According to r2SCAN, an O atom (bonded to 2 In and 2 Zn; 3.27 Å from the defect) at an O vacancy (charge 0; the missing O was bonded to 4 Zn; nearest metals Zn at 1.6 Å, Zn at 1.7 Å, Zn at 1.8 Å, Zn at 2.4 Å and Zn at 3.4 Å) in amorphous indium-zinc oxide (1:2 In:Zn) (remark: not checked against measurements; a learned potential made the glass; with the core hole its sign may differ) has an O 1s XPS binding energy shift (initial-state approximation) referenced to the mean of all O sites in the defect-free film of 0.07 eV and an initial-state O 1s core-level binding energy shift relative to the same atom in the defect-free structure of -0.10 eV.